Computed values

We ran r²SCAN+rVV10 on a surface Si atom (bonded to 4 O, and to O of the adsorbate; 1.5 Å below the adsorbate-free surface's top heavy atom) beside intact adsorbed BuPO3H2 on dried amorphous SiO2 surface with strained, exposed Si and a free OH density of 1.4 nm⁻² (adsorbed at a surface density of 0.69 × 10¹⁴ per cm²) (remark: one small patch, and a learned potential made the glass; the surface is metastable, as it has a lower form; at best metastable, as a reacted form is lower) and found that its shortest Si–O bond is 1.71 Å, its length of the longest silicon–oxygen bond is 1.82 Å and its Si–O bond length to the adsorbate is 1.74 Å.